Computed values

amorphous In-Zn oxide (In:Zn = 1:3), O atom (bonded to 2 In and 2 Zn; 3.30 Å from the defect) at an O vacancy (charge +2; the missing O was bonded to 1 In and 3 Zn; nearest metals Zn at 2.1 Å, Zn at 2.1 Å, In at 2.5 Å, Zn at 2.8 Å and In at 3.3 Å); HSE06 on r2SCAN geometries (remark: such values missed their lab check; a learned potential made the glass); oxygen-17 quadrupolar coupling C_Q -2.54 MHz
gaseous AlC8H20NO in the saturated vapor over solid Al2(C6H14NO)2(Me)4 (C6H14NO has SMILES CC(C)N([O-])C(C)C), P-1 phase, molecular solid, 1 formula unit in each primitive cell; PBE0-D4//rev-vdW-DF2 (remark: the same calculation in rev-vdW-DF2 missed its lab check on differences between like compounds; melting and decomposition are ignored; this method overstates metal-organics' vapor pressures, on average over tenfold; a very soft mode may overstate the entropy and pressure); mole fraction at T(P_vap = 1 Torr) 5.2e-06
a-InZnO (In:Zn = 2:1), O atom (bonded to 1 In and 2 Zn; 2.88 Å from the defect) at an O vacancy holding two H (charge 0; as two H on metals; the missing O was bonded to 4 In; nearest metals In at 2.1 Å, In at 2.3 Å, In at 2.4 Å, In at 2.8 Å and Zn at 3.7 Å); r2SCAN (remark: not checked against measurements; a learned potential made the glass; with the core hole its sign may differ); initial-state O 1s core-level binding energy shift relative to the O average in the defect-free film -0.33 eV; initial-state oxygen 1s core-electron binding energy minus that of the same atom without the defect -0.03 eV
entrance-channel complex of the gas-phase RuCl2(CO)3 + Zn(C2H5)2 → Ru(C2H5)Cl(CO)3 + Zn(C2H5)Cl exchange reaction, spin multiplicity 1; PW6B95-D3(BJ)//ωB97X-D3(BJ) (remark: not checked against measurements); 298 K enthalpy referenced to the isolated reactants -53.3 kJ/mol
corundum (Al2O3), (Ga_Al + O_i) complex, lowest-energy configuration for each charge state; r2SCAN (remark: not checked against measurements); ε(0/2-) − E_v 3.33 eV; pressure coefficient of the (0/-2) transition level relative to the valence band maximum 10 meV/GPa; d[E_C − ε(0/-2)]/dP 39 meV/GPa
bare TiO2 anatase (101) surface, surface Ti atom (bonded to 5 O, and to O of the adsorbate; 0.8 Å below the adsorbate-free surface's top heavy atom) beside adsorbed atomic O, areal coverage of 0.86 per square nanometer; HSE06 ΔSCF on r2SCAN+rVV10 geometries (remark: its calibration, in a metal, may not carry over; less sure for a transition metal in a compound); Ti 2p3/2 BE (vs. E_vac of the adsorbate-free surface, one-point calibration to experiment) 463.46 eV
CF2O* on Pt(111); detailed balance with unit sticking on optB88-vdW//rev-vdW-DF2 (remark: the same calculation in rev-vdW-DF2 missed its lab check on binding energies); log10 of the desorption rate constant in s⁻¹ at 200 °C 12.5; log10 of the desorption rate constant in s⁻¹ at 300 °C 12.8; log10 of the desorption rate constant in s⁻¹ at 400 °C 13.0
GaN, (P_N + N_i) complex, charge 0, spin 1/2, about Cs symmetry, nucleus: Ga with 4 N at 1.93 to 1.96 Å, 5.07 Å from the atom with the most spin, mean of 2 alike; PBEsol on HSE06 geometries; ⁶⁹Ga quadrupole coupling constant -5.37 MHz; integrated spin magnetization in the atom's Voronoi volume 0.005 electrons
the gas-phase protolysis WHCp2Cl + HCl → WCp2Cl2 + H2; ωB97X-D3(BJ); ΔS_r(T = 298 K, P = 1 bar) -34.1 J/(mol K); zero-point energy correction to the reaction enthalpy -7.9 kJ/mol
monoclinic HfO2, (Al_Hf + Cu_i) complex, charge +2, atom: O with 1 Cu at 1.81 Å, 1 Al at 2.19 Å and 2 Hf at 2.26 to 2.28 Å, 1.8 Å from the defect; PBEsol ΔSCF on r2SCAN geometries (remark: such values missed their lab check; less sure, as charge may have moved towards the hole); O 1s BE shift referenced to the same crystallographic site in the pristine host 0.92 eV; O 1s XPS chemical shift vs. the mean of all oxygen sites in the defect-free crystal 0.68 eV
the aqueous cleavage of the Sc-O bond of Sc(OH)F(H2O)-OSc(OH)2(H2O) (a cluster model of Sc2O3) by OH⁻, 3 further explicit waters, etchant at 1 mol/L, hydrolysis; ωB97M-V/SMD//B3LYP-D4 (remark: this method missed its lab check; the change with temperature is unreliable; the metal has fewer neighbors than in many solids, so may react far more easily than its film; the metal may hold too few waters; ωB97M-V's barriers on metals are below measured ones; forms with a further bridge, which can be much lower, were left out); effective activation Gibbs energy at 80 °C (maximum rise above the lowest preceding minimum, reactants included) 32.7 kJ/mol; log₁₀(k_TST/s⁻¹) per bond (80 °C, [etchant] = 1 M) 8.0
dissociation of adsorbed cyclo[C(CH3)(SiI3)CHCHCHCH] into adsorbed MeCp and adsorbed SiI3 on Si-terminated ZrSi2(021), with axes c < a < b; harmonic transition-state theory on rev-vdW-DF2 (remark: this method missed its lab check on barriers); log10(k_f/s⁻¹) at 200 °C 4.0; log10(k_f/s⁻¹) at 300 °C 5.8; log10(k_f/s⁻¹) at 400 °C 7.0; log10 of the reverse reaction rate per site in s⁻¹ at unit coverages and 300 °C -7.5; log10 of the fraction of gas-phase collisions with the surface that lead to reaction at 300 °C -3.2